Calculated properties

PBEsol run on GdPt4In (F-43m), -0.75% biaxial strain in the (001) plane finished: magnetic moment = 1.16 μB/atom
PBEsol run on PbNi2O3 (Cmmm, orthorhombic), under 2 GPa pressure finished: magnetic moment = 0.10 μB/atom
PBEsol run on Co3Ni3GeSi2 (Pm, monoclinic) finished: magnetic moment = 0.18 μB/atom
PBEsol run on MnFeNi2 (Pmmm, orthorhombic), -3.6% [001] uniaxial strain finished: magnetic moment = 1.75 μB/atom
B3LYP run on Cd3MnTe4 (Pmm2, orthorhombic) finished: magnetic moment = 0.00 μB/atom
r2SCAN run on Ce3Tl (Pm-3m), +3% biaxial strain in the (001) plane, other dimensions held finished: magnetic moment = 1.25 μB/atom
PBEsol run on MoAl2 (Fm-3m, cubic) (remark: doubtful) finished: magnetic moment = 0.22 μB/atom
PBEsol run on HfVO4 (Cmmm, orthorhombic), (001)-plane biaxial strain: +3%, cell clamped out of plane finished: magnetic moment = 0.17 μB/atom
LDA run on CrMoC2 (P4/mmm) finished: magnetic moment = 0.39 μB/atom
PBE+U run on Ca2NiF6 (Cmce) finished: magnetic moment = 0.22 μB/atom
PBE run on Co2PdPtCu4 (P4mm), +0.75% biaxial strain in the (001) plane finished: magnetic moment = 0.48 μB/atom
PBEsol run on C15 ZrFe2 (Fd-3m) finished: magnetic moment = 0.98 μB/atom [experiment: saturation moment per atom 1.07 μB (C15, 4.2 K)]
PBEsol run on CeRhZn2In3 (P-4m2, tetragonal), same cell size and shape as CeRhCd2In3 finished: magnetic moment = 0.10 μB/atom
r2SCAN run on MnP2FeO6 (R3, rhombohedral) finished: magnetic moment = 0.10 μB/atom
PBE run on FeMoSi2 (P2_1, monoclinic) finished: magnetic moment = 0.17 μB/atom
WC run on Ni (Fm-3m, cubic) finished: magnetic moment = 0.66 μB/atom [experiment: saturation moment per atom 0.6 μB (bulk)]